Simulation summary

## Cs$_{2}$MgH$_{4}$ (I4/mmm), 300 K
DFT-r2SCAN results
cutoff frequency for 50% of the phonon heat transport: 44 cm⁻¹
cutoff frequency for 90% of the phonon heat transport: 75 cm⁻¹

## alpha-magnesium sulfate
DFT-r2SCAN results
√⟨u_a²⟩ of O at 298 K: 0.084 angstrom
rms displacement of O along the b axis at 298 K: 0.087 angstrom
u$_{rms}$,∥c(O, 298 K): 0.089 angstrom

## Ca2ZrTiO6 (P21/c), electrons
HSE06 with spin–orbit coupling results
largest ratio of power factor to scattering time at room temperature: 26 ×10¹⁰ W/(m K² s)
largest ratio of power factor to scattering time at 600 K: 60 ×10¹⁰ W/(m K² s)
largest ratio of power factor to scattering time at 900 K: 85 ×10¹⁰ W/(m K² s)

## BaY$_{6}$Si$_{3}$B$_{6}$O$_{24}$F$_{2}$ (P3m1), hole-type charge carriers
HSE06 with spin–orbit coupling results
remark: The holes are so heavy that they may hop rather than move in bands, which the calculation assumes
thermopower S with 1e+18 carriers/cm³ at 900 K: 869 uV/K
thermopower S with 1e+19 carriers/cm³ at 900 K: 671 uV/K
thermopower S with 1e+20 carriers/cm³ at 900 K: 472 uV/K
thermopower S with 1e+21 carriers/cm³ at 900 K: 273 uV/K

## NASICON-type KSn$_{2}$(PO$_{4}$)$_{3}$, electron carriers
HSE06 with spin–orbit coupling results
thermopower S with 1e+18 carriers/cm³ at 900 K: -555 uV/K
thermopower S with 1e+19 carriers/cm³ at 900 K: -358 uV/K
thermopower S with 1e+20 carriers/cm³ at 900 K: -173 uV/K

## Sr$_{2}$Ca$_{2}$BiSbO (I4mm), 300 K
r2SCAN+rVV10 results
median group velocity of heat-carrying phonons along the direction of highest thermal conductivity: 2.0 km/s
median relaxation time τ of the heat carriers in the direction of maximum thermal conductivity: 14 ps

## LaYO2(O2) (Cm), at 600 K
DFT-r2SCAN results
lattice thermal conductivity along the a axis within a single 100 nm grain: 3.6 W/(m K)
intragrain lattice thermal conductivity along b for a grain size of 100 nm: 3.3 W/(m K)
single-grain lattice thermal conductivity κ$_{l}$ (c axis, 100 nm grain): 2.5 W/(m K)

## BaAg$_{2}$GeSe$_{3}$S (P1), electron carriers
HSE06 with spin–orbit coupling results
thermopower S with 1e+18 carriers/cm³ at 900 K: -566 uV/K
thermopower S with 1e+19 carriers/cm³ at 900 K: -371 uV/K
thermopower S with 1e+20 carriers/cm³ at 900 K: -187 uV/K
thermopower S with 1e+21 carriers/cm³ at 900 K: -76 uV/K